B2Mg3O8Ti (Pmc2_1), electrons in the conduction band; HSE06+SOC; Seebeck coefficient at 300 K (doping 1e+18 per cm³): -697 μV/K; Seebeck coefficient at 300 K (doping 1e+19 per cm³): -499 μV/K; Seebeck coefficient at 300 K (doping 1e+20 per cm³): -301 μV/K; Seebeck coefficient at 300 K (doping 1e+21 per cm³): -105 μV/K
AlBiPd2Zr2 (I-42d), positive charge carriers (holes); HSE06+SOC; Seebeck coefficient at 300 K (doping 1e+18 per cm³): 625 μV/K; Seebeck coefficient at 300 K (doping 1e+19 per cm³): 427 μV/K; Seebeck coefficient at 300 K (doping 1e+20 per cm³): 236 μV/K; Seebeck coefficient at 300 K (doping 1e+21 per cm³): 91 μV/K
AsCaMg2Sb (P3m1), positive charge carriers (holes); r2SCAN+SOC (remark: The undoped crystal's own electrons and holes change the coefficient by 10 μV/K or more up to 10¹⁸ per cm³ at 900 K, and the second set's often at heavier doping and lower temperature too. Those values hang on the gap, and on giving electrons and holes the same relaxation time. r2SCAN usually makes a gap too narrow. HSE06 gives these bands a gap of 1.36 eV); Seebeck coefficient at 300 K (doping 1e+18 per cm³): 410 μV/K; Seebeck coefficient at 300 K (doping 1e+19 per cm³): 228 μV/K; Seebeck coefficient at 300 K (doping 1e+20 per cm³): 97 μV/K; Seebeck coefficient at 300 K (doping 1e+21 per cm³): 27 μV/K
AlGaS4Sr (P4/nbm), positive charge carriers (holes); HSE06+SOC; Seebeck coefficient at 300 K (doping 1e+18 per cm³): 648 μV/K; Seebeck coefficient at 300 K (doping 1e+19 per cm³): 450 μV/K; Seebeck coefficient at 300 K (doping 1e+20 per cm³): 254 μV/K; Seebeck coefficient at 300 K (doping 1e+21 per cm³): 73 μV/K